At the HISS level, the InAl3PAs3 (11-20) surface in R3m, #160 (10.1-Å-thick slab) shows a calculated lowest direct band-gap energy E_dir of 2.132 eV.
According to GGA-PBEsol, the Cd4S3Se (010) surface in C2/m, #12 (7.7-Å-thick slab) has a calculated lowest direct band-gap energy E_dir of 0.189 eV.
At the r2SCAN+SOC level, the WSb2S (110) surface in C2/m, #12 (6.3-Å-thick slab) (remark: doubtful: the gap is so narrow that the bands may be crossed or inverted) shows a calculated lowest direct band-gap energy E_dir of 0.072 eV.
According to HSE, the (001) surface of Tl2WCl4Br2 in C2/m (11.4 Å film) (remark: doubtful) has a calculated lowest direct band-gap energy E_dir of 0.621 eV.